Simulation summary

Compound & System & Method & Remark & Result \\
\hline
Y-doped, O-deficient tetragonal ZrO$_{2}$ (P42/nmc) with Y on 6.25% of cation sites and compensating vacancies on 1.56% of O sites & clamped to the polar phase's (111) plane at -3% biaxial strain, in its own lowest orientation, one quasi-random Zr30Y2O63 cell & r²SCAN+rVV10 & the tetragonal cell is distorted, and is tetragonal only on average & mean Born effective charge of Y 4.00 e; mean Born effective charge of Zr 5.36 e; mean Born effective charge of O -2.68 e \\
O vacancy with 2 N in place of 2 O beside it near the interface of amorphous Al$_{2}$O$_{3}$ on amorphous InGaZn$_{4}$O$_{7}$ & 0.1 Å into the amorphous Al2O3 from interface 1 & HSE06 & one site in one model; the defect moves or rebonds away from this site & net spin moment (charge state +1) 1 μB; largest Hirshfeld spin of one atom, on N (charge state +1) 0.69 μB \\